Crystal & System & Theory & Remark & Result \\
\hline
amorphous ternary oxide containing gallium and zinc in a mole ratio of 5 to 1 & O atom (bonded to 2 Ga and 1 Zn; 3.45 Å from the defect) at an O vacancy holding one H (charge +1; as H on metal; the missing O was bonded to 2 Ga and 1 Zn; nearest metals Ga at 1.8 Å, Ga at 2.2 Å, Zn at 2.4 Å, Ga at 2.9 Å and Ga at 3.1 Å) & DFT (r2SCAN) & such values missed their lab check; a learned potential made the glass & ¹⁷O QCC (C_Q) -5.37 MHz; η (EFG) 0.76 \\
amorphous ternary oxide containing indium and gallium in a mole ratio of 1 to 2 & O atom (bonded to 2 Ga; 2.08 Å from the defect) at interstitial H (charge -1; as a hydroxyl; nearest metals Ga at 2.5 Å, In at 2.7 Å, Ga at 3.1 Å, In at 3.2 Å and Ga at 3.2 Å) & HSE06 on r²SCAN geometries & such values missed their lab check; a learned potential made the glass; the structure isn't a minimum in HSE06; metals trap two of the electrons, and in HSE06 such forms are almost never as stable as charge +1; includes a lasting rearrangement of the glass & ¹⁷O QCC (C_Q) 5.36 MHz \\
amorphous ternary oxide containing indium and zinc in a mole ratio of 5 to 1 & O atom (bonded to 2 In and 1 Zn; 3.17 Å from the defect) at interstitial H (charge -1; as a hydroxyl; nearest metals Zn at 2.5 Å, Zn at 2.7 Å, In at 2.8 Å, In at 2.8 Å and In at 2.9 Å) & HSE06 on r²SCAN geometries & such values missed their lab check; a learned potential made the glass; it may ionize in a larger cell; metals trap two of the electrons, and in HSE06 such forms are almost never as stable as charge +1 & ¹⁷O QCC (C_Q) 3.90 MHz \\
amorphous ternary oxide containing gallium and zinc in a mole ratio of 1 to 1 & O atom (bonded to 2 Ga and 1 Zn; 3.58 Å from the defect) at an O vacancy with one H 2.4 Å away (charge -1; as H on metal; the missing O was bonded to 1 Ga and 2 Zn; the metals nearest to the vacant site are Ga at 1.4 Å, Zn at 1.6 Å, Zn at 1.7 Å, Ga at 3.3 Å and Ga at 3.4 Å) & LAK on r²SCAN geometries & such values missed their lab check; a learned potential made the glass; metals trap two of the electrons & ¹⁷O QCC (C_Q) 3.96 MHz \\
amorphous In-Ga oxide (In:Ga = 2:1) & O atom (bonded to 2 In and 1 Ga; to 3 In and 1 Ga without the defect; 1.72 Å from the defect) at interstitial H (charge -1; as a hydroxyl; nearest metals Ga at 2.3 Å, In at 2.4 Å, In at 2.5 Å, In at 2.7 Å and In at 2.8 Å) & HSE06 on r²SCAN geometries & such values missed their lab check; a learned potential made the glass; it may ionize in a larger cell; metals trap two of the electrons, and in HSE06 such forms are almost never as stable as charge +1 & ¹⁷O QCC (C_Q) 5.56 MHz \\
amorphous ternary oxide containing indium and zinc in a mole ratio of 1 to 5 & O atom (bonded to 1 In and 3 Zn; 1.93 Å from the defect) at interstitial H (charge -1; as a hydroxyl; nearest metals Zn at 2.2 Å, Zn at 2.3 Å, Zn at 2.4 Å, Zn at 2.4 Å and Zn at 2.5 Å) & HSE06 on r²SCAN geometries & such values missed their lab check; a learned potential made the glass; metals trap two of the electrons, and in HSE06 such forms are almost never as stable as charge +1; includes a lasting rearrangement of the glass & ¹⁷O QCC (C_Q) 1.42 MHz \\
amorphous mixed oxide of indium, gallium and zinc in the atomic proportions 2:1:3 & O atom (bonded to 1 In, 1 Ga and 1 Zn at 1.82 to 2.19 Å), defect-free, quenched sample 4 & DFT (r2SCAN) & such values missed their lab check; a learned potential made the glass; the sign means little, as η is near 1 & ¹⁷O QCC (C_Q) -5.21 MHz; η (EFG) 0.95 \\
amorphous mixed oxide of indium, gallium and zinc in the atomic proportions 1:3:2 & O atom (bonded to 1 In, 2 Ga and 1 Zn; to 1 In, 1 Ga and 1 Zn without the defect; 3.27 Å from the defect) at an O vacancy holding one H (charge +1; as H on metal; the missing O was bonded to 2 Ga and 1 Zn; nearest metals Ga at 1.8 Å, Zn at 2.0 Å, Ga at 2.8 Å, Zn at 3.3 Å and Ga at 3.5 Å) & LAK on r²SCAN geometries & such values missed their lab check; a learned potential made the glass; includes a lasting rearrangement of the glass; the sign means little, as η is near 1 & ¹⁷O QCC (C_Q) 2.25 MHz \\
amorphous mixed oxide of indium, gallium and zinc in the atomic proportions 3:2:1 & O atom (bonded to 2 In and 2 Ga; 2.76 Å from the defect) at an O vacancy holding two H (charge 0; as two H on metals; the missing O was bonded to 2 In and 2 Ga; nearest metals Ga at 1.6 Å, Ga at 1.9 Å, In at 2.9 Å, In at 3.4 Å and In at 3.5 Å) & DFT (r2SCAN) & such values missed their lab check; a learned potential made the glass; includes a lasting rearrangement of the glass; the sign means little, as η is near 1 & ¹⁷O QCC (C_Q) 3.01 MHz; η (EFG) 0.91 \\
amorphous mixed oxide of indium, gallium and zinc in the atomic proportions 1:2:1 & O atom (bonded to 2 In and 2 Ga at 1.88 to 2.59 Å), defect-free, quenched sample 8 & DFT (r2SCAN) & such values missed their lab check; a learned potential made the glass; the sign means little, as η is near 1 & ¹⁷O QCC (C_Q) 3.33 MHz; η (EFG) 0.99 \\
amorphous In-Ga-Zn oxide (In:Ga:Zn = 3:1:1) & O atom (bonded to 2 In and 2 Zn; 3.20 Å from the defect) at interstitial H (charge -1; as a hydroxyl; nearest metals Zn at 2.5 Å, In at 2.6 Å, In at 2.6 Å, Ga at 2.6 Å and In at 2.9 Å) & LAK on r²SCAN geometries & such values missed their lab check; a learned potential made the glass; metals trap two of the electrons, and in HSE06 such forms are almost never as stable as charge +1; includes a lasting rearrangement of the glass & ¹⁷O QCC (C_Q) 2.57 MHz \\
amorphous mixed oxide of indium, gallium and zinc in the atomic proportions 3:1:2 & O atom (bonded to 2 In and 2 Ga; to 2 In and 1 Ga without the defect; 2.42 Å from the defect) at an O vacancy with one H 2.0 Å away (charge -1; as H on metal; the missing O was bonded to 3 In; the metals nearest to the vacant site are In at 1.7 Å, In at 1.7 Å, In at 2.2 Å, Ga at 3.6 Å and Ga at 3.6 Å) & LAK on r²SCAN geometries & such values missed their lab check; a learned potential made the glass; metals trap two of the electrons, and in HSE06 such forms are almost never as stable as charge +1; the sign means little, as η is near 1 & ¹⁷O QCC (C_Q) -1.87 MHz \\